HSE06 + spin-orbit coupling predicts that holes in Tl2SnAs2S6 (P-3) has a Seebeck coefficient α for a doping density of 1e+18/cm³ at 600 K of 757 μV/K, a Seebeck coefficient α for a doping density of 1e+19/cm³ at 600 K of 559 μV/K, a Seebeck coefficient α for a doping density of 1e+20/cm³ at 600 K of 362 μV/K and a Seebeck coefficient α for a doping density of 1e+21/cm³ at 600 K of 172 μV/K.

HSE06 + spin-orbit coupling gives holes in delafossite CuAlO2 (R-3m) a maximum power factor divided by relaxation time at 300 K of 55 ×10¹⁰ W/(m K² s), a maximum power factor divided by relaxation time at 600 K of 95 ×10¹⁰ W/(m K² s) and a maximum power factor divided by relaxation time at 900 K of 110 ×10¹⁰ W/(m K² s).

r2SCAN predicts that LaGeBO5 (P31) has a rate of change of the top mode's frequency with pressure of 4.6 cm-1/GPa, a mode Grüneisen parameter γ of the highest optical phonon of 0.59, a minimum mode Grüneisen parameter for frequencies at or above 50 cm-1 of -1.9 and a bulk modulus (K) of 142 GPa.

r2SCAN gives BaGeB2S6 (P1) (temp. 300 K) a frequency at which the normalised accumulated lattice thermal conductivity reaches 50% of 40 cm-1 and a frequency at which the normalised accumulated lattice thermal conductivity reaches 90% of 147 cm-1.

r2SCAN+rVV10 predicts that Sc3SbTe3 (I4_132) has a frequency of the highest phonon mode of 257 cm-1, a ⟨ω_ph⟩ of 139 cm-1, a Debye temp. (from avg. phonon frequency) of 266 K, a largest gap in the phonon spectrum of 16 cm-1, a ZPVE of 25.8 meV/atom and a constant-volume specific heat (Cv, 298 K) of 0.261 J/g·K.

r2SCAN gives Ca2AgSbS4 (Fmm2) an energy above the convex hull of 13 meV/atom, a cohesive energy per atom of 4.02 eV per atom, a calculated density of 3.97 g/cm^3 and an energy of formation including the spin-orbit interaction of -1.345 eV per atom.

r2SCAN gives CaBiO3 (R3) (temp. 300 K) a median mean free path of heat-carrying phonons of 51 nm, a median group speed of heat-conducting phonon modes of 2.4 km s⁻¹ and a median lifetime of heat-carrying phonons of 17 ps.

r2SCAN predicts that Sr3Lu4O9 (R3) (temp. 300 K) has a cubic force at classical thermal amplitudes (% of harmonic) of 15, a percentage contribution of four-phonon processes to the scattering of heat-carrying phonons of 6 and a percentage contribution of tunneling to thermal conductivity of 12.